AgBGeS4 (space group No. 82)
functional: r2SCAN meta-GGA
electron effective mass: 0.44 m0

HgAg4 (space group No. 71)
functional: r2SCAN+rVV10
formation enthalpy: 0.0 eV per atom

Ta3TiV2Pt2 (space group No. 107)
functional: DFT (PBEsol)
formation enthalpy: -0.4 eV per atom

Pt4Ni3PdAu4Ga4 (space group I4mm)
functional: TM
remark: doubtful: it includes the strain energy of another functional's geometry
formation enthalpy: -0.3 eV per atom